Computed values

SevenNet-0 (machine-learned potential) gives vanadium incorporated on the Ti sublattice (next to 3 C) in CGa2NTi4 in P-3m1 (1 in every 16 substituted) a ΔE_sub of 0.58 eV. r2SCAN gives the (001) surface of TiMoSi4 in C2/m (14.1 Å film) a γ_surf of 1.33 J m-2. PBEsol gives the neutral Be vacancy (site 3 of 3) in Be3Nb in R-3m (48-atom supercell) an electronic DOS in a window of about ±0.4 eV centered on the Fermi energy of 0.383 states/eV per atom. HSE06 gives a (001)-oriented surface of GePtSc in Pnma (7.4 Å thick film) a computed electronic band gap of 0.00 eV.